Simulation summary

According to r²SCAN+rVV10, a TiN(001)/P4mm-BaTiO<sub>3</sub>(001)/TiN(001) capacitor under short-circuit boundary conditions (16 cation planes thick, ending in TiO2 below and BaO above, rock-salt TiN strained to fit the film, abrupt single-domain model, polarized away from the top interface) (remark: not checked against measurements; the electrode is strained by up to 6.1%) has an out-of-plane strain at the film center relative to bulk with the same in-plane lattice parameters of 0.0 %. At the r²SCAN+rVV10 level, a short-circuited SrIrO<sub>3</sub>/PbTiO<sub>3</sub>/SrIrO<sub>3</sub> (001) capacitor with a tetragonal P4mm film and SrO-terminated electrodes (abrupt interfaces, cubic-phase perovskite SrIrO<sub>3</sub> strained to match a single-domain, TiO<sub>2</sub>-terminated film of 17 cation planes) (remark: not checked against measurements) shows an out-of-plane strain at the film center relative to bulk with the same in-plane lattice parameters of -3.5 % and a bulk value of the average out-of-plane cation–anion polar shift of 0.41 angstrom. At the r²SCAN+rVV10 level, a tetragonal PbTiO<sub>3</sub>(001) thin film (space group P4mm) with platinum (001) top and bottom electrodes shorted together (13 cation planes thick, ending in TiO2, fcc Pt strained to fit the film, abrupt single-domain model) (remark: not checked against measurements) shows an out-of-plane strain at the film center relative to bulk with the same in-plane lattice parameters of -1.0 % and a bulk value of the average out-of-plane cation–anion polar shift of 0.41 angstrom. According to r²SCAN+rVV10, a short-circuited SrMoO<sub>3</sub>/KNbO<sub>3</sub>/SrMoO<sub>3</sub> (001) capacitor with a tetragonal P4mm film and MoO<sub>2</sub>-terminated electrodes (abrupt interfaces, cubic-phase perovskite SrMoO<sub>3</sub> strained to match a single-domain, KO-terminated film of 17 cation planes) (remark: not checked against measurements) has an out-of-plane strain at the film center relative to bulk with the same in-plane lattice parameters of -0.5 % and a bulk value of the average out-of-plane cation–anion polar shift of 0.14 angstrom. At the r²SCAN+rVV10 level, the Ir(111)/wz-ZnO(0001)/Ir(111) heterostructure under short-circuit conditions (ferroelectric: 8 cation layers, single domain, electrodes: FCC Ir strained to the ferroelectric, interfaces: abrupt) (remark: not checked against measurements) shows an out-of-plane strain at the film center relative to bulk with the same in-plane lattice parameters of 0.3 % and a bulk value of the average out-of-plane cation–anion polar shift of 0.63 angstrom. At the r²SCAN+rVV10 level, a tetragonal BaTiO<sub>3</sub>(001) thin film (space group P4mm) with silver (001) top and bottom electrodes shorted together (16 cation planes thick, ending in TiO2 below and BaO above, fcc Ag strained to fit the film, abrupt single-domain model, polarized toward the top interface) (remark: not checked against measurements) shows an out-of-plane strain at the film center relative to bulk with the same in-plane lattice parameters of 0.0 % and a bulk value of the average out-of-plane cation–anion polar shift of 0.14 angstrom. According to r²SCAN+rVV10, a shorted thin-film capacitor of wurtzite-structured GaN(0001) with Si-terminated CoSi<sub>2</sub>(111) as top and bottom electrodes (abrupt single-domain model, 8 cation planes across the film, CoSi<sub>2</sub> (Fm-3m fluorite) lattice-matched to the film by strain) (remark: not checked against measurements; an electrode reconstructed) has an out-of-plane strain at the film center relative to bulk with the same in-plane lattice parameters of 0.0 %. According to r²SCAN+rVV10, a shorted thin-film capacitor of wurtzite-structured GaN(0001) with Si-terminated NiSi<sub>2</sub>(111) as top and bottom electrodes (abrupt single-domain model, 8 cation planes across the film, NiSi<sub>2</sub> (Fm-3m fluorite) lattice-matched to the film by strain) (remark: not checked against measurements) has an out-of-plane strain at the film center relative to bulk with the same in-plane lattice parameters of 0.0 % and a bulk value of the average out-of-plane cation–anion polar shift of 0.64 angstrom. According to r²SCAN+rVV10, a shorted capacitor of tetragonal (P4mm) BaTiO3 (001) between Cr(001) electrodes (17 cation planes thick, ending in BaO, bcc Cr strained to fit the film, abrupt single-domain model, polarity named as it started) (remark: not checked against measurements; the film lost most of its polarization as it relaxed) has an out-of-plane strain at the film center relative to bulk with the same in-plane lattice parameters of -0.8 %. At the r²SCAN+rVV10 level, a shorted thin-film capacitor of wurtzite-structured GaN(0001) with Ta-terminated TaC(111) as top and bottom electrodes (8 cation layers thick, rock-salt TaC strained to match the film, single domain) (remark: not checked against measurements; an interface reacted) shows an out-of-plane strain at the film center relative to bulk with the same in-plane lattice parameters of -0.2 %. At the r²SCAN+rVV10 level, a shorted capacitor of tetragonal (P4mm) PbTiO3 (001) between Al(001) electrodes (17 cation planes thick, ending in TiO2, fcc Al strained to fit the film, abrupt single-domain model) (remark: not checked against measurements) shows an out-of-plane strain at the film center relative to bulk with the same in-plane lattice parameters of -1.0 % and a bulk value of the average out-of-plane cation–anion polar shift of 0.41 angstrom. At the r²SCAN+rVV10 level, a TiC(001)/P4mm-KNbO<sub>3</sub>(001)/TiC(001) capacitor under short-circuit boundary conditions (17 cation planes thick, ending in KO, rock-salt TiC strained to fit the film, abrupt single-domain model) (remark: not checked against measurements; the electrode is strained by up to 8.1%) shows an out-of-plane strain at the film center relative to bulk with the same in-plane lattice parameters of -1.3 %. At the r²SCAN+rVV10 level, the Pd(111)/wz-ZnO(0001)/Pd(111) heterostructure under short-circuit conditions (ferroelectric: 8 cation layers, single domain, electrodes: FCC Pd strained to the ferroelectric, interfaces: abrupt) (remark: not checked against measurements) shows an out-of-plane strain at the film center relative to bulk with the same in-plane lattice parameters of 0.0 % and a bulk value of the average out-of-plane cation–anion polar shift of 0.63 angstrom. According to r²SCAN+rVV10, a shorted thin-film capacitor of wurtzite-structured Al<sub>0.67</sub>Sc<sub>0.33</sub>N(0001) with Ti-terminated TiN(111) as top and bottom electrodes (8 cation planes thick, ordered alloy with zigzag chains of the rarer cation, rock-salt TiN strained to fit the film, single domain, with 1/3 N added for each outermost cation at its top interface, polarized away from the top interface) (remark: not checked against measurements; the electrode is strained by up to 5.6%; an interface reacted) has an out-of-plane strain at the film center relative to bulk with the same in-plane lattice parameters of 1.3 %. According to r²SCAN+rVV10, a shorted capacitor of tetragonal (P4mm) KNbO3 (001) between Al(001) electrodes (16 cation planes thick, ending in NbO2 below and KO above, fcc Al strained to fit the film, abrupt single-domain model, polarized toward the top interface) (remark: not checked against measurements; an electrode reconstructed) has an out-of-plane strain at the film center relative to bulk with the same in-plane lattice parameters of -0.4 %. At the r²SCAN+rVV10 level, a short-circuited SrRuO<sub>3</sub>/PbTiO<sub>3</sub>/SrRuO<sub>3</sub> (001) capacitor with a tetragonal P4mm film and SrO-terminated electrodes (17 cation planes thick, ending in TiO2, cubic perovskite SrRuO3 strained to fit the film, abrupt single-domain model, with Hf in place of all the outermost cations at its top interface, polarized away from the top interface) (remark: not checked against measurements) shows an out-of-plane strain at the film center relative to bulk with the same in-plane lattice parameters of -2.8 % and a bulk value of the average out-of-plane cation–anion polar shift of 0.41 angstrom. At the r²SCAN+rVV10 level, a shorted capacitor of tetragonal (P4mm) BaTiO3 (001) between Ru-ended RuAl(001) electrodes (16 cation planes thick, ending in TiO2 below and BaO above, CsCl-type RuAl strained to fit the film, abrupt single-domain model, polarized away from the top interface) (remark: not checked against measurements; the electrode is strained by up to 5.9%) shows an out-of-plane strain at the film center relative to bulk with the same in-plane lattice parameters of -0.2 %. At the r²SCAN+rVV10 level, a tetragonal PbTiO<sub>3</sub>(001) thin film (space group P4mm) with vanadium (001) top and bottom electrodes shorted together (16 cation planes thick, ending in TiO2 below and PbO above, bcc V strained to fit the film, abrupt single-domain model, polarized away from the top interface) (remark: not checked against measurements; the electrode is strained by up to 7.9%) shows an out-of-plane strain at the film center relative to bulk with the same in-plane lattice parameters of -0.7 %. At the r²SCAN+rVV10 level, a tetragonal KNbO<sub>3</sub>(001) thin film (space group P4mm) with silver (001) top and bottom electrodes shorted together (16 cation planes thick, ending in NbO2 below and KO above, fcc Ag strained to fit the film, abrupt single-domain model, polarized toward the top interface) (remark: not checked against measurements) shows an out-of-plane strain at the film center relative to bulk with the same in-plane lattice parameters of 1.0 % and a bulk value of the average out-of-plane cation–anion polar shift of 0.14 angstrom. At the r²SCAN+rVV10 level, a tetragonal BaTiO<sub>3</sub>(001) thin film (space group P4mm) with iron (001) top and bottom electrodes shorted together (TiO<sub>2</sub>-terminated film of 17 cation planes, bcc Fe electrodes coherently strained to the film, sharp interfaces, monodomain) (remark: not checked against measurements) shows an out-of-plane strain at the film center relative to bulk with the same in-plane lattice parameters of -0.4 % and a bulk value of the average out-of-plane cation–anion polar shift of 0.14 angstrom. According to r²SCAN+rVV10, a shorted capacitor of wurtzite GaN (0001) between NiAl(110) electrodes (8 cation planes thick, CsCl-type NiAl strained to fit the film, abrupt single-domain model) (remark: not checked against measurements) has an out-of-plane strain at the film center relative to bulk with the same in-plane lattice parameters of -0.1 % and a bulk value of the average out-of-plane cation–anion polar shift of 0.64 angstrom. According to r²SCAN+rVV10, a short-circuited TiB<sub>2</sub>(0001)/GaN(0001)/TiB<sub>2</sub>(0001) capacitor with a wurtzite film and Ti-terminated electrodes (8 cation layers, AlB<sub>2</sub>-type TiB<sub>2</sub> pseudomorphic to the film, single ferroelectric domain, abrupt junctions) (remark: not checked against measurements; the electrode is strained by up to 5.2%) has an out-of-plane strain at the film center relative to bulk with the same in-plane lattice parameters of 0.0 %. At the r²SCAN+rVV10 level, a tetragonal BaTiO<sub>3</sub>(001) thin film (space group P4mm) with platinum (001) top and bottom electrodes shorted together (ferroelectric thickness 17 cation layers, TiO<sub>2</sub> terminal planes, -1% strain along both in-plane axes, fcc platinum contacts strained to match the film, ideally abrupt interfaces, one domain) (remark: not checked against measurements) shows an out-of-plane strain at the film center relative to bulk with the same in-plane lattice parameters of -0.5 % and a bulk value of the average out-of-plane cation–anion polar shift of 0.17 angstrom. According to r²SCAN+rVV10, a shorted thin-film capacitor of wurtzite-structured Zn<sub>0.67</sub>Mg<sub>0.33</sub>O(0001) with N-terminated TiN(111) as top and bottom electrodes (single-domain film of 8 cation layers, zigzag-chain ordering of the minority cation, abrupt interfaces, rocksalt TiN coherently strained to the film) (remark: not checked against measurements; the electrode is strained by up to 6.1%; an electrode reconstructed) has an out-of-plane strain at the film center relative to bulk with the same in-plane lattice parameters of 0.3 %. At the r²SCAN+rVV10 level, a shorted capacitor of tetragonal (P4mm) BaTiO3 (001) between V(001) electrodes (16 cation planes thick, ending in TiO2 below and BaO above, bcc V strained to fit the film, abrupt single-domain model, polarized away from the top interface) (remark: not checked against measurements; the electrode is strained by up to 5.9%) shows an out-of-plane strain at the film center relative to bulk with the same in-plane lattice parameters of 0.3 %.